Compound  Space group  Case  Theory  Result  experimental value
BaAg₂Hg₂S₄  P1̄, #2  -  r2SCAN+rVV10  ρ_calc 6.79 g cm⁻³; E_coh 3.16 eV per atom  -
RbTlBi2O4  P1  -  r2SCAN  ρ_calc 7.56 g cm⁻³; E_coh 3.59 eV per atom  -
Sr4Fe3MoO12  P4/mmm  -  r2SCAN+U  ρ_calc 5.55 g cm⁻³; E_compound − E_competing phases 8 meV/atom  -
LiNiFeF₅  C2/c, #15  -  r2SCAN+U  ρ_calc 3.47 g cm⁻³  -
TlCo2SbO6  P63/m  no spin  r2SCAN  ρ_calc 6.09 g cm⁻³; E_coh 4.45 eV per atom  -
sodium pyrosulphate  C2, #5  -  r2SCAN  ρ_calc 2.23 g cm⁻³; E_coh 4.24 eV per atom  Na2S2O7 (P-1): density 2.658 g/cm³
KFe4Pa3O12  Amm2  -  r2SCAN+U  ρ_calc 6.52 g cm⁻³; E_compound − E_competing phases 39 meV/atom  -
EuGa₂  P6/mmm, #191  -  PBE  ρ_calc 6.73 g cm⁻³; E_compound − E_competing phases 23 meV/atom; E_coh 2.95 eV per atom; D(EF) 1.14 per eV per atom  -
barium nickel tungstate  Fm3̄m, #225  -  PBE  ρ_calc 7.58 g cm⁻³; E_compound − E_competing phases 31 meV/atom; E_coh 5.86 eV per atom  -
NiFe₄Ti₃O₁₂  P1, #1  -  r2SCAN+U  ρ_calc 4.95 g cm⁻³; E_compound − E_competing phases 25 meV/atom  -
Zr9Ti3Al4  P-6m2  -  r2SCAN  ρ_calc 5.59 g cm⁻³; E_compound − E_competing phases 34 meV/atom; E_coh 5.25 eV per atom; D(EF) 0.55 per eV per atom  -
Sc₂Cu₂Be₁₅  R3̄m, #166  -  r2SCAN  ρ_calc 3.13 g cm⁻³; E_compound − E_competing phases 5 meV/atom; E_coh 4.02 eV per atom; D(EF) 0.36 per eV per atom  -
ZrNi₂Be  Pnma, #62  -  r2SCAN  ρ_calc 7.27 g cm⁻³; E_compound − E_competing phases 2 meV/atom; E_coh 5.16 eV per atom; D(EF) 0.48 per eV per atom  -
CsNiTiOF5  Imma  -  r2SCAN+U  ρ_calc 4.24 g cm⁻³; E_compound − E_competing phases 20 meV/atom  -
ThBeSi  P6₃/mmc, #194  -  PBE  ρ_calc 7.86 g cm⁻³; E_coh 5.51 eV per atom; D(EF) 0.21 per eV per atom  -
CaMn2As2  I4/mmm  -  r2SCAN  ρ_calc 4.87 g cm⁻³; E_compound − E_competing phases 84 meV/atom; E_coh 3.69 eV per atom  -
Pt₈In₂Si  P4/mmm, #123  -  r2SCAN  ρ_calc 17.15 g cm⁻³; E_compound − E_competing phases 3 meV/atom; E_coh 5.53 eV per atom; D(EF) 0.69 per eV per atom  -
BaCu₄As₂  R3̄m, #166  -  r2SCAN  ρ_calc 7.18 g cm⁻³; E_compound − E_competing phases 47 meV/atom; E_coh 3.73 eV per atom; D(EF) 0.22 per eV per atom  -
vanadium diphosphide  C2/m, #12  spin polarization neglected  r2SCAN  ρ_calc 4.59 g cm⁻³; E_coh 4.47 eV per atom; D(EF) 0.11 per eV per atom  VP2 (C2/m): density 4.557 g/cm³ (X-ray)
Gd2ScCu  I4/mmm  -  PBE  ρ_calc 7.12 g cm⁻³; E_compound − E_competing phases 249 meV/atom; E_coh 3.65 eV per atom; D(EF) 0.86 per eV per atom  -
Na₂Re₂BAs₂  I4/mmm, #139  -  r2SCAN  ρ_calc 7.63 g cm⁻³; E_coh 4.32 eV per atom; D(EF) 0.31 per eV per atom  -
DySeF  P4/nmm, #129  -  r2SCAN  ρ_calc 8.20 g cm⁻³; E_compound − E_competing phases 26 meV/atom  -
Pd₈Au  I4/mmm, #139  -  PBE  ρ_calc 12.40 g cm⁻³; E_compound − E_competing phases 2 meV/atom; E_coh 3.66 eV per atom; D(EF) 2.18 per eV per atom  -
SrCa₂UN₄  Fmm2, #42  -  r2SCAN  ρ_calc 6.10 g cm⁻³; E_compound − E_competing phases 35 meV/atom; E_coh 5.22 eV per atom  -